Q: What does ωB97M-V//r²SCAN+rVV10 give for the reaction O-H* + HfCl4 → O-HfCl3* + HCl at a full inhibitor layer of aniline (bound by aniline + NH2* → C6H6N* + NH3; 3.8 per nm²), less one molecule per cell, on aminated (001) surface of monoclinic HfO2 with bridging NH2 and OH densities of 3.8 and 3.8 nm⁻², respectively (1.06 nm² periodic slab model) (remark: not checked against measurements; the slab has a lower form)?
A: The reaction energy (from the separated reactants to the separated products) is -0.97 eV.